Simulation summary

## amorphous 2:3:1 indium-gallium-zinc oxide, O atom (bonded to 3 In; 3.65 Å from the defect) at an O vacancy with one H 2.9 Å away (charge -1; as H on metal; the missing O was bonded to 1 In and 2 Ga; the metals nearest to the vacant site are Ga at 1.4 Å, Ga at 1.6 Å, In at 2.2 Å, Ga at 2.8 Å and Ga at 3.5 Å)
LAK on r2SCAN geometries results
remark: such values missed their lab check; a learned potential made the glass; metals trap two of the electrons, and in HSE06 such forms are almost never as stable as charge +1
¹⁷O C_Q: 5.16 MHz

## hexagonal ruthenium (P63/mmc), randomly distributed Ni_Ru substitutional defects, c = 12.0/100 per lattice site
DFT-PBEsol results
RMS atomic displacement from lattice sites: 0.03 Å
largest principal strain against the perfect crystal at equal volume, in any cell, uncertain by up to 2 points: 0.2 %

## Hf0.5Zr0.5O2 (orthorhombic, Pca21, polar) with 3.12% of the anions replaced by Se, zero stress, one Hf16Zr16O62Se2 SQS supercell, coherent switching path through the t-phase
DFT-PBEsol results
remark: not checked against measurements; the tetragonal structure is distorted
ferroelectric switching barrier: 91.1 meV per formula unit
energy difference between the reversed and initial states at fixed dopant positions: 4.2 meV per formula unit
Psp (half the switching charge along c): 61.9 μC cm⁻²

## the reaction (CH3)3CNH2* → (CH3)3CNH* + H* on Mo(110) precovered with 10.7 O per nm², 1.12 nm² cell
harmonic transition-state theory on rev-vdW-DF2 results
remark: this method missed its lab check on clean surfaces' barriers; the layer has a lower arrangement that the search missed; the barrier may be too high, as the path starts above the reactants' lowest state; the layer rearranges into a higher form than its reference, and a lower one may exist; may be too fast, as any rise to the separated fragments isn't counted
base-10 logarithm of the forward reaction rate constant in s⁻¹ at 200 °C: 0.3
base-10 logarithm of the forward reaction rate constant in s⁻¹ at 300 °C: 2.5
base-10 logarithm of the forward reaction rate constant in s⁻¹ at 400 °C: 4.1